Calculated properties

* marcasite-type FeP2(101) in Pnnm, orthorhombic, terminated by P over Fe, from the bulk band edges: HSE06 conduction band minimum below the vacuum level 3.9 eV
* NdP5(110) in P2_1/m, monoclinic, terminated by half a layer of P over NdP, from the bulk band edges: HSE06 (remark: 4f levels left out) conduction band minimum below the vacuum level 4.3 eV
* Cu2CaGe2(101) in I4/mmm, tetragonal, terminated by Ca over Cu and, on the other side, terminated by Cu over Ge: r2SCAN surface energy averaged over both terminations 1.18 J m⁻², average isotropic surface stress (positive = tensile) 0.4 N/m
* Zn(NH3)CO3 in Pna2_1, orthorhombic, N-site vacancy, in equilibrium with the phases into which the crystal would decompose: r²SCAN+rVV10 with HSE06 band edges E_form at the VBM (q = +1) 0.24 eV, E_form at the VBM (q = 0) 3.85 eV
* Tl2SiS3 in P-1, triclinic, S antisite on the Tl site, site 2i at 0.06 0.11 0.17, in the growth that favours it most: r²SCAN+rVV10 with HSE06 band edges defect formation energy at mid-gap 0.95 eV
* bilayer Ruddlesden–Popper Ni2La3O7(511) in Cmcm, orthorhombic, terminated by 5 O over La6Ni4O4, from the bulk band edges: r2SCAN ionization energy 5.0 eV
* Ir2NiBa3O9 in P6_3/mmc, hexagonal: r²SCAN+U ΔEf -2.0 eV atom⁻¹
* Y2Ti2O7 in C2/m, (111) surface, ending in O over O and Y, from the bulk band edges: HSE06 ionization energy 7.3 eV